Task: estimate the PBE0-D3(BJ)//ωB97X-D3(BJ) result for the loss of CO from W(CO)<sub>5</sub>(OH<sub>2</sub>) to give W(CO)<sub>4</sub>(OH<sub>2</sub>) in the gas phase (remark: not checked against measurements).
Answer: bond strength (BDE, 0 K) 1.78 eV

Task: estimate the HSE06 on r²SCAN geometries result for an O atom (bonded to 2 Ga and 1 Zn; 3.98 Å from the defect) at interstitial H (charge -1; as H on metal; nearest metals Ga at 1.6 Å, Zn at 2.4 Å, Ga at 3.3 Å, Zn at 3.4 Å and Zn at 3.5 Å) in low-density a-InGaZnO<sub>4</sub> (ρ = 4.75 g/cm³) (remark: such values missed their lab check; a learned potential made the glass; usually not the lowest form at this charge).
Answer: ¹⁷O C_Q 5.14 MHz

Task: estimate the rev-vdW-DF2//r²SCAN+rVV10 result for AlMe2Cl adsorbed on bare tetragonal SrTiO3(001), TiO2-ended (adsorbed as the whole molecule, 0.83 per square nanometre) (remark: not checked against measurements; partly dissociated, with a bond stretched by over 18%; the real surface's reconstruction is left out; counts from the monomer, though the vapour can be largely dimers; at best metastable, as a reacted form is lower in r2SCAN+rVV10).
Answer: adsorption energy (negative if bound) -2.36 eV

Q: What does transition-state theory on ωB97M-V//r²SCAN+rVV10 give for the reaction O-H* + MoO2Cl2 → O-MoO2Cl* + HCl at a full inhibitor layer of (dimethylamino)trimethylsilane (bound by SiMe3(NMe2) + H* → SiC3H9* + C2H7N; 2.5 per nm²) on α-cristobalite SiO2(101) with 4.9 single silanols per nm² (1.63 nm² cell, gas at 10 Pa) (remark: not checked against measurements; with estimated vibrations)?
A: The log10 of net reaction events per site per second at 250 °C, disregarding competing reactions is -7.6, the log10 of net reaction events per site per second at 400 °C, disregarding competing reactions is -6.3 and the log10 of net reaction events per site per second at 550 °C, disregarding competing reactions is -5.5.